Computed values

* Al diffusion along the Σ13 (510)[001] STGB in bcc Mo: RPBE (remark: the same calculation in r2SCAN missed its lab check) segregation energy from its most stable site in bulk Mo (negative if bound) -0.27 eV